Simulation summary

With HSE06 hybrid DFT, we obtain for Sc on the Y site (ScY) in C-type Y2O3 (charge +1, spin 1/2, on the Y site with 6 O at a mean 2.28 Å, about C1 symmetry, nucleus: Y with 6 O at 2.22 to 2.34 Å, 2.34 Å from the atom with the most spin) (remark: the isotropic part lacks core polarization) a principal ⁸⁹Y hyperfine value (smallest in size) of 6.83 MHz, a principal ⁸⁹Y hyperfine value (middle in size) of 7.38 MHz and a principal ⁸⁹Y hyperfine value (largest in size) of 7.79 MHz.